DFT results

B(SCH3)3 (T = 100 °C) by our DFT code (PBE-D3) -> energy at the saddle point on the oxide surface 0.63 eV, surface reaction energy on oxide -0.35 eV, log₁₀(selectivity for oxide) -1.96
dimethyl(methylsulfanyl)borane (200 °C) by B3LYP-D3(BJ) -> energy at the saddle point on the oxide surface 0.42 eV, surface reaction energy on oxide -0.55 eV
SiH2(N1CCCCC1)2, 100 °C by B3LYP-D3(BJ) -> energy at the saddle point on the oxide surface 0.11 eV, surface reaction energy on oxide -0.75 eV
tris(dimethylamino)methylsilane at 150 °C by our DFT code (PBE-D3) -> energy at the saddle point on the oxide surface 0.34 eV, surface reaction energy on oxide -0.74 eV, log₁₀(selectivity for oxide) 9.59
SiEt3(SMe), 300 °C by our DFT code (PBE-D3) -> energy at the saddle point on the oxide surface 0.96 eV, surface reaction energy on oxide -0.59 eV, log₁₀(selectivity for oxide) -0.83
N-(trimethylsilyl)methylamine (200 °C) by B3LYP-D3(BJ) -> energy at the saddle point on the oxide surface 0.40 eV, surface reaction energy on oxide -0.82 eV
(Me2N)2GeMe2 precursor at a temperature of 150 °C by PySCF (B3LYP, small basis) -> energy at the saddle point on the oxide surface 0.13 eV, surface reaction energy on oxide -0.63 eV, log₁₀(selectivity for oxide) 13.5, log10 of the exposure required to coat the hole, in Pa·s 4.86
Ge(CH3)2(OCH3)2 (T = 200 °C) by B3LYP-D3(BJ) -> energy at the saddle point on the oxide surface 0.32 eV, surface reaction energy on oxide -0.27 eV